## amorphous In-Ga-O with In:Ga = 3:1, O atom (bonded to 2 In and 1 Ga; 2.70 Å from the defect) at an O vacancy (charge 0; the missing O was bonded to 2 In and 2 Ga; nearest metals Ga at 1.8 Å, In at 1.9 Å, Ga at 2.2 Å, In at 2.7 Å and Ga at 3.3 Å)
r²SCAN results
remark: such values missed their lab check; a learned potential made the glass; it may ionize in a larger cell
¹⁷O C_Q: 4.17 MHz
ηQ: 0.35

## gaseous Ni(MeCp)(allyl), name: (allyl)(methylcyclopentadienyl)nickel
ωB97X-D3(BJ) results
Ni partial atomic charge (Hirshfeld): 0.10 e
Hirshfeld charge on the MeCp ligand: -0.07 e
Hirshfeld partial charge on the allyl moiety: -0.03 e